Calculated properties

crystal	symmetry	system	method	remark	result
Rb3CrO3F3	R3	-	DFT-HSE06	-	theoretical VBM–CBM gap 4.15 eV
ordered AlP0.625Sb0.375	Pm	+2.25% biaxial (010) strain at constant perpendicular cell length	MACE-MPA-0+D3(BJ) (machine-learned potential)	-	lowest zone-center optical phonon frequency (negative if imaginary) 49.40 1/cm
LiYSe2	P4/mmm	-	SCAN0	-	theoretical direct band gap 1.953 eV
CsInSe2	I-4m2	-	SG4	without LO-TO splitting	highest phonon wavenumber at q = 0 (without LO–TO splitting) 217 1/cm
ZnNb2B6	P6/mmm	-	DFT-HSE06	-	c33 467.2 GPa; c44 174.3 GPa; Poisson's ratio (Voigt–Reuss–Hill average) 0.202; polycrystalline longitudinal sound velocity 9.070 km/s; polycrystalline shear wave velocity 5.543 km/s; θD from the mean sound velocity 874.4 K
NiAu2	I4/mmm	-	DFT-HSE06	-	theoretical VBM–CBM gap 0.00 eV
Hg6SeTe5	P3m1	-	r2SCAN0	-	mean atomic volume 33.6 Å^3/atom
IrGaO4	I41md	-	DFT-r2SCAN	-	electronic DOS in a window of about ±0.4 eV centered on the Fermi energy 0.353 states/eV per atom
Ta2MoVC4	Pmm2	-	DFT-PBEsol	-	mean atomic volume 10.5 Å^3/atom
MoFe5	C2/m	-	PET-OMat-S (machine-learned potential)	-	bulk modulus B 172 GPa
ScNi2Si2	I4/mmm	-	DFT-PBEsol	-	bulk modulus B 156 GPa
La4Te2Se2HF3	Cm	-	DFT-HSE06	-	D_calc 6.353 g cm⁻³; average nearest-neighbor distance 2.692 Å; a-axis length 18.85 Å; unit-cell parameter b 4.219 Å; lattice parameter c 7.324 Å; β (conventional cell) 112.8 °
SrNi2Si2	I4/mmm	-	DFT-HSE06	-	theoretical VBM–CBM gap 0.00 eV
InGaSb2O8	P-1	-	r2SCAN+D3(BJ)	-	formation energy -1.79 eV/atom
Ba2CuAgO8	P1	-	DFT (LDA)	-	enthalpy of mixing ΔH_mix from the P-1 end members BaCuO4 and BaAgO4 4.463 meV per atom
Ta2NbGa2	P4/mbm	-	DFT-r2SCAN	-	lowest zone-center optical phonon frequency (negative if imaginary) 76.80 1/cm